Computed values

DFT-PBE predicts that HfZrN2 (P4/mmm) has a volume of 11.9 Å^3/atom. PBE+U gives CrPdLi₂O₄ (C2/m) a volume of 9.8 Å^3/atom. DFT (LDA) gives ordered Hf₀.₅Zr₀.₅O₂ (Pc) a smallest first-neighbour distance of oxygen of 2.028 Å and a longest O bond length in the first coordination shell of 2.218 Å. PBE+D3 predicts that BiSb₃Te₆ (R3m) has a ΔHf of -0.16 eV atom⁻¹. PBE+D3(BJ) gives ordered W₀.₅Mo₀.₅S₂ (P-6m2) (ε_[1-100] = -1%, uniaxial) a static εr of 12.2. DFT (LDA) gives a sheet of CeTe₃ (biaxially strained in plane by -1%) an average nearest-neighbor distance of 3.097 Å, a vertical distance between the top and bottom atoms of 8.964 Å, a smallest first-neighbour distance of tellurium of 3.032 Å and a longest Te bond length in the first coordination shell of 3.235 Å. DFT-PBEsol gives L12-ordered Pd₃Ni a single-crystal elastic constant C12 of 176.6 GPa, a single-crystal elastic constant C44 of 96.46 GPa, a maximum site-projected spin moment of 0.795 μ_B, a polycrystalline Poisson's ratio ν (Hill average) of 0.347, a polycrystalline longitudinal sound velocity of 5.090 km/s and a polycrystalline transverse sound velocity of 2.461 km/s. PET-MAD-S 1.6 (machine-learned potential) gives Ga2AlSbAs2 (Cm) (-1% biaxial strain in the (001) plane) a volume of 24.4 Å^3/atom.